Calculated properties

Crystal & Symmetry & System & Theory & Result \\
\hline
CaAl2ThO6 & P21/m & - & r²SCAN & E$_{ST}$(h⁺) 0.43 eV; self-trapped hole (STH) level above E$_v$ 1.38 eV \\
Ag$_2$Te$_2$S (001) & C2/m & - & r²SCAN & r²SCAN ΔE$_{ads}$(O) 1.84 eV; E$_{ads}$ of OH (r2SCAN) 0.80 eV; E$_{ads}$(O) − E$_{ads}$(OH) (r²SCAN) 1.04 eV \\
Mg$_3$Co$_2$ & P4/mbm & - & r²SCAN & cell volume per atom 17 A^3/atom \\
PbCd$_3$Si$_2$O$_9$ & P2$_1$/c & - & r²SCAN & formation energy -2.0 eV atom⁻¹ \\
HfZn & R$\bar{3}$m & - & r²SCAN & maximum local moment m$_{max}$ 0.61 μB; net magnetization 0.05 T; abs(P(E$_F$)) 3 %; energy gain of the FM state over the most stable alternative spin configuration 35 meV per magnetic atom \\
Sr$_2$CaO$_3$ & Fddd & - & r²SCAN & density 4.55 g cm⁻³; E$_{compound}$ − E$_{competing}$ phases 26 meV atom⁻¹; atomisation energy per atom 5.40 eV atom⁻¹ \\
MgHfIr$_2$ (331) & Fm$\bar{3}$m & - & r²SCAN & surface formation energy 2.5 J/m² \\
PrRu2Si2 & Fddd & (101) surface & r²SCAN & surface formation energy 1.6 J/m² \\